formula, case, theory, mean length of the S-Rh bonds to the surface [Å], mean Bader charge of a molecule's largest adsorbed fragment [e], change in the cell's dipole moment from the uninhibited surface (positive if its positive end points outward) [e Å]
clean (111) surface of rhodium, "full inhibitor layer of butanethiol (bound by BuSH → C4H9S* + ½ H2), A = 0.99 nm², θ = 7.0 molecules nm⁻²", r²SCAN+rVV10, 2.40, -0.20, 1.18